tetragonal Pd<sub>9</sub>MgY<sub>2</sub> (space group P4/mmm)
functional: r²SCAN
V<sub>zz</sub>(Mg): -0.08 ×10²¹ V/m²
EFG asymmetry (Mg): 0.00
Mg NQCC (absolute value): 0.382 MHz
position of the highest-frequency peak in the magnesium NQR spectrum: 0.115 MHz

orthorhombic Rh<sub>3</sub>Ru<sub>2</sub>Sr<sub>2</sub>B<sub>4</sub> (space group Fmmm)
functional: r²SCAN
V<sub>zz</sub>(Sr): -10.1 ×10²¹ V/m²
EFG asymmetry (Sr): 0.83
Sr NQCC (absolute value): 74.1 MHz
position of the highest-frequency peak in the strontium NQR spectrum: 11.6 MHz
V<sub>zz</sub>(Ru): 13.6 ×10²¹ V/m²
EFG asymmetry (Ru): 0.35

tetragonal Pd<sub>3</sub>ScSr<sub>2</sub>As<sub>4</sub> (space group P-4m2)
functional: r²SCAN
V<sub>zz</sub>(Sr): 1.13 ×10²¹ V/m²
EFG asymmetry (Sr): 0.01
Sr NQCC (absolute value): 8.35 MHz
position of the highest-frequency peak in the strontium NQR spectrum: 1.39 MHz
V<sub>zz</sub>(Sc): 1.44 ×10²¹ V/m²
EFG asymmetry (Sc): 0.00

orthorhombic copper(I) sulfate (space group Fddd)
functional: r²SCAN+rVV10
V<sub>zz</sub>(Cu): -5.15 ×10²¹ V/m²
EFG asymmetry (Cu): 0.47
Cu NQCC (absolute value): 27.4 MHz
position of the highest-frequency peak in the copper NQR spectrum: 14.2 MHz
V<sub>zz</sub>(S): -1.14 ×10²¹ V/m²
EFG asymmetry (S): 0.18

orthorhombic Zn<sub>6</sub>Ni<sub>6</sub>Sr (space group Immm)
functional: r²SCAN
V<sub>zz</sub>(Sr): 1.28 ×10²¹ V/m²
EFG asymmetry (Sr): 0.78
Sr NQCC (absolute value): 9.45 MHz
position of the highest-frequency peak in the strontium NQR spectrum: 1.49 MHz

BaIn2O4 (space group P21/m)
functional: r²SCAN
V<sub>zz</sub>(Ba): -5.58 ×10²¹ V/m²
EFG asymmetry (Ba): 0.82
Ba NQCC (absolute value): 31.9 MHz
position of the highest-frequency peak in the barium NQR spectrum: 17.6 MHz

trigonal TlNaTeBr<sub>6</sub> (space group P-31c)
functional: r²SCAN+rVV10
V<sub>zz</sub>(Te): 0.84 ×10²¹ V/m²
EFG asymmetry (Te): 0.00
V<sub>zz</sub>(Br): 38.9 ×10²¹ V/m²
EFG asymmetry (Br): 0.20
Br NQCC (absolute value): 290 MHz
position of the highest-frequency peak in the bromine NQR spectrum: 146 MHz

monoclinic In<sub>2</sub>CaBa<sub>2</sub>As<sub>4</sub> (space group C2/m)
functional: r²SCAN+rVV10
V<sub>zz</sub>(Ba): -2.51 ×10²¹ V/m²
EFG asymmetry (Ba): 0.46
Ba NQCC (absolute value): 14.3 MHz
position of the highest-frequency peak in the barium NQR spectrum: 7.41 MHz
V<sub>zz</sub>(Ca): 4.09 ×10²¹ V/m²
EFG asymmetry (Ca): 0.06

monoclinic TaInOBr<sub>2</sub>Cl<sub>2</sub> (space group C2)
functional: r²SCAN+rVV10
V<sub>zz</sub>(In): -1.63 ×10²¹ V/m²
EFG asymmetry (In): 0.67
In NQCC (absolute value): 30.3 MHz
position of the highest-frequency peak in the indium NQR spectrum: 4.87 MHz
V<sub>zz</sub>(Ta): -59.1 ×10²¹ V/m²
EFG asymmetry (Ta): 0.29

trigonal TiRaTeO<sub>6</sub> (space group P-31c)
functional: r²SCAN
V<sub>zz</sub>(Te): -0.32 ×10²¹ V/m²
EFG asymmetry (Te): 0.00
V<sub>zz</sub>(O): 9.10 ×10²¹ V/m²
EFG asymmetry (O): 0.11
O NQCC (absolute value): 5.63 MHz
position of the highest-frequency peak in the oxygen NQR spectrum: 1.69 MHz

tetragonal LiFeSe<sub>2</sub>O<sub>6</sub> (space group I-42d)
functional: r²SCAN+U
V<sub>zz</sub>(Se): -34.8 ×10²¹ V/m²
EFG asymmetry (Se): 0.09

tetragonal Ga<sub>2</sub>Zr<sub>2</sub>Y (space group P4/mbm)
functional: r²SCAN
V<sub>zz</sub>(Y): 6.61 ×10²¹ V/m²
EFG asymmetry (Y): 0.00
V<sub>zz</sub>(Zr): 6.81 ×10²¹ V/m²
EFG asymmetry (Zr): 0.32
Zr NQCC (absolute value): 29.0 MHz
position of the highest-frequency peak in the zirconium NQR spectrum: 8.52 MHz

orthorhombic Ag<sub>2</sub>SbS<sub>3</sub> (space group Immm)
functional: r²SCAN
V<sub>zz</sub>(Ag): -0.97 ×10²¹ V/m²
EFG asymmetry (Ag): 0.02
V<sub>zz</sub>(Sb): -0.95 ×10²¹ V/m²
EFG asymmetry (Sb): 0.75
Sb NQCC (absolute value): 12.5 MHz
position of the highest-frequency peak in the antimony NQR spectrum: 3.45 MHz

CsAg2SbSe4 (space group I222)
functional: r²SCAN+rVV10
V<sub>zz</sub>(Cs): 2.43 ×10²¹ V/m²
EFG asymmetry (Cs): 0.20
Cs NQCC (absolute value): 0.202 MHz
position of the highest-frequency peak in the cesium NQR spectrum: 0.043 MHz
V<sub>zz</sub>(Ag): -16.8 ×10²¹ V/m²
EFG asymmetry (Ag): 0.02

Gd3LuV4O16 (space group C222)
functional: r²SCAN
V<sub>zz</sub>(Lu): 11.1 ×10²¹ V/m²
EFG asymmetry (Lu): 0.20
Lu NQCC (absolute value): 941 MHz
position of the highest-frequency peak in the lutetium NQR spectrum: 201 MHz

orthorhombic lutetium monosilicide (space group Cmcm)
functional: r²SCAN
V<sub>zz</sub>(Lu): -3.69 ×10²¹ V/m²
EFG asymmetry (Lu): 0.46
Lu NQCC (absolute value): 312 MHz
position of the highest-frequency peak in the lutetium NQR spectrum: 65.3 MHz
V<sub>zz</sub>(Si): -2.57 ×10²¹ V/m²
EFG asymmetry (Si): 0.54

triclinic InKSiSe<sub>3</sub> (space group P-1)
functional: r²SCAN+rVV10
V<sub>zz</sub>(K): 0.87 ×10²¹ V/m²
EFG asymmetry (K): 0.31
K NQCC (absolute value): 1.26 MHz
position of the highest-frequency peak in the potassium NQR spectrum: 0.642 MHz
V<sub>zz</sub>(In): -8.31 ×10²¹ V/m²
EFG asymmetry (In): 0.49

orthorhombic IrCaSi<sub>2</sub> (space group Cmcm)
functional: r²SCAN
V<sub>zz</sub>(Ca): 1.96 ×10²¹ V/m²
EFG asymmetry (Ca): 0.11
Ca NQCC (absolute value): 1.94 MHz
position of the highest-frequency peak in the calcium NQR spectrum: 0.414 MHz

Ag3In3SnS8 (space group R-3m)
functional: r²SCAN
V<sub>zz</sub>(Sn): -0.164 ×10²¹ V/m²
EFG asymmetry (Sn): 0.00

rhombohedral Y<sub>8</sub>P<sub>3</sub>Te<sub>3</sub>Se (space group R-3m)
functional: r²SCAN+rVV10
V<sub>zz</sub>(P): -0.41 ×10²¹ V/m²
EFG asymmetry (P): 0.68
V<sub>zz</sub>(Te): -3.77 ×10²¹ V/m²
EFG asymmetry (Te): 0.02
V<sub>zz</sub>(Se): -0.93 ×10²¹ V/m²
EFG asymmetry (Se): 0.00

Hf2ZrInB (space group P4/mmm)
functional: r²SCAN
V<sub>zz</sub>(Hf): -62.6 ×10²¹ V/m²
EFG asymmetry (Hf): 0.02
Hf NQCC (absolute value): 5100 MHz
position of the highest-frequency peak in the hafnium NQR spectrum: 1093 MHz
V<sub>zz</sub>(Zr): -25.1 ×10²¹ V/m²
EFG asymmetry (Zr): 0.00

monoclinic Zn<sub>2</sub>BaF<sub>6</sub> (space group C2/m)
functional: r²SCAN
V<sub>zz</sub>(Ba): 10.6 ×10²¹ V/m²
EFG asymmetry (Ba): 0.37
Ba NQCC (absolute value): 60.5 MHz
position of the highest-frequency peak in the barium NQR spectrum: 31.0 MHz
V<sub>zz</sub>(Zn): 3.96 ×10²¹ V/m²
EFG asymmetry (Zn): 0.72

tetragonal AlCuGeS<sub>4</sub> (space group I-4)
functional: r²SCAN
V<sub>zz</sub>(S): 13.3 ×10²¹ V/m²
EFG asymmetry (S): 0.70
S NQCC (absolute value): 22.4 MHz
position of the highest-frequency peak in the sulfur NQR spectrum: 12.1 MHz

rhombohedral Hf<sub>4</sub>C<sub>2</sub>Se (space group R-3m)
functional: r²SCAN
V<sub>zz</sub>(C): 0.12 ×10²¹ V/m²
EFG asymmetry (C): 0.00
V<sub>zz</sub>(Se): 10.7 ×10²¹ V/m²
EFG asymmetry (Se): 0.00